DFT results

1. hydroxylated α-cristobalite SiO2(101) with 4.9 single silanols per nm², etch step (*NH)(*O)2SiF + HF(g) + NH3(g) → (*O)2SiF2···*NH2 + NH3(g) (HF adding across the Si-N back bond, with NH3 as the proton's relay; NH in place of one of the site's O neighbours), 1.63 nm² surface cell: rev-vdW-DF2//r²SCAN+rVV10 (remark: r2SCAN+rVV10 missed its lab check on barriers; a higher saddle may lie on the way; the saddle covers only a later part of the step) activation barrier relative to the adsorbed state 0.65 eV, transition-state energy relative to the separated reactants -0.90 eV, effective barrier including desorption, defined as the largest rise from any state to a later state 1.10 eV
2. hydroxylated monoclinic ZrO2(-111), with 4.5 bridging OH per nm², reaction O-H* + ZnEt2 → O-ZnEt* + C2H6 (first ligand exchange), 1.33 nm² cell: RPBE//r²SCAN+rVV10 (remark: r2SCAN+rVV10 missed its lab check on barriers; a higher saddle may lie on the way; a lower path may exist) energy barrier relative to the adsorbed reactants 0.89 eV, transition-state energy relative to the separated reactants 1.19 eV, backward activation energy from the adsorbed product complex 1.60 eV, overall barrier for reaction and desorption, taken as the largest uphill energy difference from any earlier to any later state 1.19 eV
3. W(110) with 0.9 F/nm² on the terrace, etch step *WF5 + *F → WF6(g) (the W is an adatom, and takes F from the terrace), 1.13 nm² surface cell: RPBE//r²SCAN+rVV10 (remark: not checked against measurements; a higher saddle may lie on the way; its electronic state is in doubt; the initial surface has a lower form; the path was followed in a higher electronic state; the saddle may be that of another motion) kinetic barrier 1.71 eV
4. Si(100)-(2×1), with one H on each dimer atom, etch step (*Si)2(*SiH)SiH + I(g) → (*Si)2(*SiH)Si• + HI(g) (I• taking H), 1.18 nm² cell: HSE06-D3(BJ)//r²SCAN+rVV10 (remark: this method missed its lab check on barriers; a lower path may exist; its electronic state is in doubt; semilocal DFT tends to lower or remove radicals' barriers; the gas has taken charge in one state, which semilocal DFT tends to put too low; the products lie above the transition state; the saddle covers only part of the step) activation barrier relative to the adsorbed reactants -0.04 eV, overall reaction barrier, taken as the greatest climb from any state to a later one on the energy profile including desorption 0.60 eV
5. Ge(110) with one F on each top Ge atom, etch step (*Ge)(*GeF)2GeF + MeOH(g) → (*Ge)(*GeF)2Ge(OCH3) + HF(g) (MeOH replacing F), 1.36 nm² surface cell: r²SCAN+rVV10 (remark: this method missed its lab check on barriers) activation barrier relative to the adsorbed state 0.61 eV, transition-state energy relative to the separated reactants -0.16 eV, reverse barrier from an intermediate 0.37 eV, effective barrier including desorption, defined as the largest rise from any state to a later state 0.72 eV
6. hydroxylated β-Ga2O3 substrate, (010) face, OH site density 5.8 nm^-2 (terminal) and 5.8 nm^-2 (bridging), reaction O-H* + O-Ga(OH)2* → (O)2Ga(OH)* + H2O (condensation; following O-H* + GaMe3 → O-GaMe2* + CH4 and then O-GaMe2* + H2O → O-GaMe(OH)* + CH4 and then O-GaMe(OH)* + H2O → O-Ga(OH)2* + CH4; the grafted Ga is bonded to one O and one OH of the surface), 1.37 nm² surface cell: HSE06-D3(BJ)//r²SCAN+rVV10 (remark: not checked against measurements; a higher saddle may lie on the way; may be largely strain) ΔE‡ 0.50 eV, backward barrier from the adsorbed products 0.05 eV
7. β-Si3N4(0001) with 6.0 × 10¹⁴ NH2/cm² and 6.0 × 10¹⁴ NH/cm², etch step (*N)2(*NH)ZrF + HF(g) + H2O(g) → (*N)2ZrF2···*NH2 + H2O(g) (HF adding across the Zr-N back bond (to *NH), with H2O as the proton's relay; Zr in place of the reacting Si atom; the site also has a dative bond to *NH), 1.50 nm² surface cell: RPBE//r²SCAN+rVV10 (remark: r2SCAN+rVV10 missed its lab check on barriers; a proton is already shared or passed in the adsorbed state) activation barrier relative to the adsorbed reactants 0.87 eV
8. bare amorphous HfO2, ligand transfer O* + SO2Cl2 → O-SO2Cl* + Cl*, which hands Cl to a top Hf atom (originally bonded to 5 O), 1.19 nm² cell: rev-vdW-DF2//r²SCAN+rVV10 (remark: not checked against measurements; one patch of a glass that a learned potential made) activation barrier relative to the adsorbed state 0.43 eV, transition-state energy relative to the separated reactants -0.36 eV
9. Si0.5Ge0.5(100)-(2×1) surface, each dimer atom capped by one Cl, etch step H(g) → H (on its neighbour Si), with the surface's Si-Si parted (the first reaction of H• near the Si-Si back bond of (*GeCl)(*Si)2SiCl), near the site: one Si atom starts bonded to Si at 2.36, Si at 2.36, Si at 2.39, Ge at 2.41 Å, 1.22 nm² cell: HSE06-D3(BJ)//r²SCAN+rVV10 with a ωB97M-V cluster correction (remark: r2SCAN+rVV10 missed its lab check on barriers; another bond may react more easily; one random arrangement of the alloy; semilocal DFT tends to lower or remove radicals' barriers; the saddle may be that of another motion) activation barrier relative to the adsorbed state 0.06 eV, transition-state energy relative to the separated reactants 0.05 eV, reverse reaction barrier 1.01 eV, effective barrier, defined as the largest rise from any state to a later state 0.06 eV
10. glassy HfF4, ligand transfer F* + BBr3 → Br* + BFBr2, which hands Br to a top Hf atom (originally bonded to 6 F), 1.39 nm² surface cell: RPBE//r²SCAN+rVV10 (remark: r2SCAN+rVV10 missed its lab check on barriers; one site of one small amorphous model) activation energy from the initial state 0.05 eV, transition-state energy relative to the separated reactants 0.63 eV, backward barrier from the adsorbed product state 0.30 eV
11. fluorinated Ia-3 In2O3(111) carrying 10.1 F per square nanometre, etch step *InF3 + *O + HF(g) + HF(g) → *InF3-F + *O-H + HF(g) (HF splitting its H-F bond over InF3 and O, with a second HF as the proton's relay), at a site with one In that starts bonded to O at 2.09, O at 2.17, O at 2.29, F at 2.11, F at 2.16 and F at 2.24 Å, 1.78 nm² cell: RPBE//r²SCAN+rVV10 (remark: not checked against measurements; a higher saddle may lie on the way; a lower path may exist; a surface atom is also pulled from its site; the saddle covers only a later part of the step; the surface has many forms, and lower ones may exist) activation barrier relative to the adsorbed reactants 0.73 eV, transition-state energy relative to the separated reactants 0.26 eV, overall reaction barrier, taken as the greatest climb from any state to a later one on the energy profile including desorption 0.73 eV
12. (000-1)-oriented 4H-SiC in which every outermost carbon atom carries one hydrogen atom, etch step (*Si)2CH2 + H(g) → (*Si)CH3 + *Si• (H• breaking the C-Si back bond, from the C side; once the site has reacted with 1 H2), 0.98 nm² surface cell: r²SCAN+rVV10 (remark: this method missed its lab check on barriers; a lower path may exist; for an etchant aimed at that atom, though a free one may go elsewhere; on the hexagonally stacked one of this polytype's two terraces; semilocal DFT tends to lower or remove radicals' barriers) activation barrier relative to the adsorbed reactants 0.32 eV, transition-state energy relative to the separated reactants 0.23 eV, Ea,rev 1.90 eV, overall Ea (max. rise from any state to a later state) 0.32 eV
13. amorphous Hf2Si2O5N2, reaction Si-O + NH3 → Si-NH2 + H-O of one molecule with one Si-O bond, at one 1.59 Å bond picked as typical, with the attacked Si bonded to 4 O, and the leaving O to 1 Si and 1 Hf at an angle of 129° to the bond: PBE0-D3(BJ) on r²SCAN+rVV10 geometries (remark: barely checked against measurements; a learned potential made the glass; other bonds change too; probably about 0.2 eV too low, to judge by coupled cluster on molecules; the search is unsure in glasses with a metal; the highest of 2 saddles; includes the molecule's move from another atom, where it may react more easily; a higher saddle may lie on the way) activation energy relative to the molecule's lowest-energy state next to the bond 1.63 eV
14. amorphous AlOF, ligand transfer F* + Si(CH3)3(NMe2) → NMe2* + SiF(CH3)3, which hands NMe2 to a top Al atom (originally bonded to 4 F and 2 O), 1.39 nm² cell: ωB97M-V//r²SCAN+rVV10 (remark: r2SCAN+rVV10 missed its lab check on barriers; a lower path may exist; one site of one small amorphous model; the starting site has a lower form) activation barrier relative to the adsorbed state 1.62 eV, transition-state energy relative to the separated reactants 0.87 eV, backward barrier from the adsorbed product state 2.45 eV, effective barrier including desorption, defined as the largest rise from any state to a later state 1.62 eV
15. amorphous ZrF4, ligand transfer F* + AlCl(CH3)2 → Cl* + AlF(CH3)2, which hands Cl to a top Zr atom (originally bonded to 6 F), 1.39 nm² cell: HSE06-D3(BJ)//r²SCAN+rVV10 (remark: r2SCAN+rVV10 missed its lab check on barriers; a higher saddle may lie on the way; a lower path may exist; one site of one small amorphous model) activation barrier relative to the adsorbed state 0.54 eV, transition-state energy relative to the separated reactants -1.00 eV, backward barrier from the adsorbed product state 0.41 eV
16. clean Ni(111), reaction H2 → H* + H* (dissociative adsorption), 0.83 nm² surface cell: RPBE//r²SCAN+rVV10 (remark: r2SCAN+rVV10 missed its lab check on barriers) activation barrier relative to the adsorbed state 0.09 eV, transition-state energy relative to the separated reactants 0.12 eV, Ea,rev 0.87 eV, energetic span of the reaction path (largest rise from any state to a later one) 0.12 eV